amorphous InGaZnO4 of low density (5.53 g/cm³), O atom (bonded to 3 Ga; 2.81 Å from the defect) at an O vacancy holding one H (charge +1; as H on metal; the missing O was bonded to 1 In, 1 Ga and 2 Zn; nearest metals Ga at 1.9 Å, Zn at 2.0 Å, In at 2.3 Å, Zn at 2.6 Å and Ga at 3.5 Å)
functional: HSE06 on r²SCAN geometries
remark: such values missed their lab check; a learned potential made the glass
¹⁷O quadrupolar coupling constant C_Q: 4.97 MHz